DFT results

With rev-vdW-DF2, we obtain for Mo(cyclo[CCHCHCHCH])Cp adsorbed on Mo/N-terminated β-Mo2N(001) a d_min(Mo–N), adsorbate Mo to surface N of 2.10 Å, a shortest bond from adsorbate Mo to surface Mo of 2.53 Å, a d_min(C–Mo), adsorbate C to surface Mo of 2.23 Å, a d_min(H–Mo), adsorbate H to surface Mo of 2.09 Å, a largest C-C bond length inside the adsorbate of 1.49 Å and an intramolecular C–H bond length of the adsorbed species of 1.15 Å.